Calculated properties

[r²SCAN] Pu2NaRb3O9 (#164): effective hole mass parallel to the ab plane = 5.4 m_0, hole effective mass along [001] = 2.4 m_0
[r2SCAN+rVV10 shifted to the HSE06 gap] C12H10O2S2 (#14): long-wavelength index of refraction = 1.87, high-frequency dielectric constant = 3.49, refractive index n (λ = 589 nm) = 1.94, optical birefringence (λ → ∞) = 0.263, birefringence Δn at 589 nm = 0.284, Abbe's number = 16